DFT results

Co2InZr2 [P4/mbm, No. 127]
functional: r2SCAN
magnetization M: 0.00 μB/atom

(112) CuAl2-type dimolybdenum boride surface
functional: r2SCAN+rVV10
work function Φ: 3.98 eV

PbFCl-type barium hydride chloride
functional: vdW-DF-cx
magnetization M: 0.00 μB/atom

β-magnesium sulphate
functional: NEVPT2
Ni²⁺ ³A_2 → ³T_2 transition energy: 0.79 eV
Ni²⁺ ³T_1(F) absorption band energy: 1.43 eV
Ni²⁺ ³A_2 → ³T_1(P) transition energy: 3.11 eV

(001) Ba2GaIr surface [P21/m, No. 11]
functional: r2SCAN
work function Φ: 1.96 eV

CoRh3O6 [P21]
functional: r2SCAN
theoretical density: 7.97 g/cc
formation energy ΔEcp relative to the most competing phases: 40 meV atom⁻¹
E_coh per atom: 4.78 eV atom⁻¹

Cu: the Cu(111) surface with 2 C and 2 O added, and 1 Cu removed, structure f94cdf
functional: PBEsol
energy relative to the initial configuration: -0.16 eV

Cl7Hg2Pt [P-1, No. 2]
functional: r2SCAN+rVV10
formation energy from the elements: -0.74 eV atom⁻¹

isolated Tl atom in bulk Cu subjected to −0.5 GPa at 300 °C
functional: LDA
remark: positive pressure is hydrostatic tension
solute relaxation volume: 11.8 Å3
effective attempt frequency: 2.20 THz
solute tracer diffusion activation energy: 1.76 eV
log₁₀ solute diffusivity (cm²/s): -17.50

Si: the Si(001) surface with 1 B, 1 Cl and 2 Si added, structure 7a0290
functional: r2SCAN
energy relative to the initial configuration: -0.25 eV

Al47In1N48:S
functional: r2SCAN (Freysoldt)
energy depth of the (+/−) defect level: -0.0171 eV
defect correlation energy U: 0.146 eV
vertical ionization energy of the defect: 1.15 eV

Al3GaSb4 (1.45 µm, 1e15 cm⁻³ doping)
functional: diode avalanche simulation with ionisation coefficients from HSE06-matched PBE bands and PBE phonons
breakdown voltage: 37.8 V

SrPtSi [P213], (110) surface
functional: r2SCAN
surface energy per unit area: 1.10 J m-2

CaCu5-type Ni5Th
functional: PBE
theoretical density: 10.31 g/cc
formation energy ΔEcp relative to the most competing phases: -48 meV atom⁻¹
E_coh per atom: 5.42 eV atom⁻¹
DOS at EF: 1.01 per eV per atom

BMoS3 [P-3m1, No. 164]
functional: r2SCAN
high-frequency dielectric constant ε∞ (r2SCAN): 9.10

BaPbSc [I4/mmm, No. 139]
functional: r2SCAN+rVV10
formation energy from the elements: -0.61 eV atom⁻¹